DFT results

compound	case	theory	remark	result
the gas-phase dissociative electron attachment e⁻ + CrO(OH) → Cr(OH) + O⁻	-	CCSD(T)//ωB97X-D3(BJ)	not checked against measurements; some of this molecule's thresholds have a large triples correction	thermodynamic threshold energy at 0 K 4.25 eV
tetragonal (P42/nmc) ZrO2 with La on 12.5% of the cation sites and compensating vacancies on 3.12% of the O sites, with the dopants filling adjacent cation planes in turn, normal to the polar phase's b axis	stress-free, Zr28La4O62 cell	HSE06	not checked against measurements; the tetragonal cell is distorted, and is tetragonal only on average	computed band gap (counting any defect levels) 5.39 eV
elementary step CH3CCCCH* + * → CH2CCCCH* + H* on Mo(110)	-	harmonic transition-state theory on RPBE//rev-vdW-DF2	-	log10 k_fwd (s⁻¹) at 200 °C 6.4; log10 k_fwd (s⁻¹) at 300 °C 7.6; log10 k_fwd (s⁻¹) at 400 °C 8.4; log10 kb (s⁻¹ per site, unit coverages) at 300 °C 7.8; common logarithm of the reaction probability per molecule striking the surface from the gas at 300 °C 0.0
electron-attachment-induced dissociation of gaseous SnH into Sn⁻ and a neutral hydrogen atom	-	ωB97M-V//ωB97X-D3(BJ)	not checked against measurements	thermodynamic threshold energy at 0 K 1.44 eV